Simulation summary

intermediate in the gas-phase exchange of ligands between Rh(CH$_{2}$CHCH$_{2}$)$_{3}$ and AlH$_{3}$ to give RhH(CH$_{2}$CHCH$_{2}$)$_{2}$ and AlH$_{2}$(CH$_{2}$CHCH$_{2}$), 2S+1 = 1, both reactant-side and product-side bonds present / ωB97M-V//ωB97X-D3(BJ) (remark: not checked against measurements) / relative enthalpy at 298 K (vs. separated reactants): -103.5 kJ mol⁻¹
reaction C2H2* → 2 CH* on Ni-terminated δ-Ni2Si(100) (axes b < a < c) / harmonic transition-state theory on RPBE//rev-vdW-DF2 (remark: the saddle has no imaginary mode on a rigid slab; the surface itself rearranges; the barrier may be too low, as DFT didn't follow the whole path) / log10 k$_{f}$(200 °C) in s⁻¹: -4.3 / log10 k$_{f}$(300 °C) in s⁻¹: -1.3 / log10 k$_{f}$(400 °C) in s⁻¹: 0.9 / log10 of the reverse rate constant in s⁻¹ at 300 °C, per site at unit coverages: 6.1 / log10 γ at 300 °C, γ = reaction probability per gas-surface collision: -6.4
SiO$_{2}$ in a low-density amorphous state, one HF molecule / r²SCAN on r²SCAN+rVV10 geometries (remark: not checked against measurements; the glass is a bond-switching model; in some cells one of the path's saddles is unconfirmed, so the barrier may be too low, or a lower path may be missing) / median activation energy of permeability for 5 model cells (peak of the lowest-barrier path across the glass, gas-phase reference): -0.13 eV / activation energy for diffusion, from the most stable site to the top of the easiest path through the glass (median of 5 cells): 0.25 eV
SiH$_{3}$Cl(ads) → SiH$_{3}$(ads) + Cl(ads) on NiSi(010) (Ni/Si termination, b < a < c) / rev-vdW-DF2 / stretched Si-Cl bond length in the TS geometry (bond breaking): 2.54 angstrom / transition-state imaginary-mode wavenumber with immobile slab atoms, sign dropped: 144 cm^-1 / Q$_{ads}$^TS (Bader, net): -0.33 e / ZPE correction to the forward barrier: -0.03 eV
TiSi (Pnma), Si-site P (P$_\text{Si}$) / RPBE + defect scattering theory (remark: not checked against measurements; only the initial slope, as a whole at.% may add far less; may not be converged with the cell's size) / direction-averaged residual resistivity per atomic percent in the dilute limit: 4.18 μΩ cm per at.%
H adatom on the Al-terminated (110) surface of γ-TiAl / rev-vdW-DF2 (remark: this method missed its lab check) / H$_{2}$(g)-referenced formation energy: -0.57 eV
the second transition state in the aqueous cleavage of the Si-O bond of Si(OSiH3)2(OH)-OSiH3 (a cluster model of SiO2) by NH3, 3 further explicit waters, etchant at 1 mol/L, associative path; at this point: Si-O forms / B3LYP-D4/C-PCM / length of the Si–O bond to the leaving group: 1.715 angstrom / magnitude of the imaginary wavenumber: 74 cm^-1 / forming Si–O bond distance: 2.469 angstrom / angle between the incoming and leaving groups at the reaction center: 85 °
gas-phase ion-pair formation e⁻ + HfEt(NMe2)3 → HfEt(NMe2)2⁺ (rearranged) + NMe2⁻ + e⁻ / PBE0-D3(BJ)//ωB97X-D3(BJ) (remark: not checked against measurements) / thermodynamic threshold (T = 0 K): 8.94 eV